Computed values

Cu2Ti (P6/mmm, hexagonal) | HSE06 | calculated band gap: 0.0 eV
Pd2YMg (Fm-3m, cubic), using the MgYAu2 cell parameters | LAK | density of states within about 0.2 eV of the Fermi level: 0.513 states/eV per atom | mean Fermi velocity: 7.245 10⁵ m/s